Q: What does rev-vdW-DF2 give for HBr_ads → Br_ads + H_ads on NbSi2(10-12), Si-terminated (remark: the saddle is mainly another motion than the bond's breaking)?
A: The transition-state Br–H bond length for the bond being broken is 1.50 Å, the TS imaginary mode frequency with a frozen slab (absolute value) is 8 cm⁻¹, the q_ads(TS), net Bader charge is -0.12 e and the ZPE correction to Ea,fwd is -0.03 eV.

Q: What does rev-vdW-DF2 give for HBr_ads → Br_ads + H_ads on Al3Ta(110), Al-terminated?
A: The transition-state Br–H bond length for the bond being broken is 1.63 Å, the TS imaginary mode frequency with a frozen slab (absolute value) is 335 cm⁻¹, the q_ads(TS), net Bader charge is -0.36 e and the ZPE correction to Ea,fwd is -0.08 eV.